According to PET-OMAD-S (machine-learned potential), trigonal In2Te (P-3m1) (remark: without LO-TO splitting) has a highest-frequency Γ mode without LO–TO splitting of 115 cm⁻¹.

According to r2SCAN, BaLa3 (P4/mmm) has a mean atomic volume of 41.8 Å^3/atom.

According to r2SCAN, tetragonal W2Au3Zn (P4/mmm) has a (ρλ)_c of 21.83 10⁻¹⁶ Ω m².

According to r2SCAN, trigonal Hg3Se2Te (P3m1) (lattice parameters set to Cd3Se2Te values) has a ⟨d_NN⟩ of 2.685 angstrom and a ⟨d_NN⟩ (Hg site, 4-fold coordination) of 2.719 angstrom.

At the optB86b-vdW level, YZn2AlSi (Imm2) shows a DOS within ~0.2 eV of E_F of 0.346 states/eV per atom.

According to HSE06, monoclinic La4S2TeSeH4 (C2/m) has a mean atomic volume of 19.5 Å^3/atom.

According to SevenNet-l3i5 (machine-learned potential), rhombohedral WRu3Si4 (R3) has a min. optical phonon freq. at Γ (imag. as negative) of 104.7 cm⁻¹.

At the OFR2 level, tetragonal NbTi3 (I4/mmm) shows a calculated E_g of 0.00 eV. In the lab, NbTi3 (phase not stated) shows a band gap of 0 eV (a metal, no gap).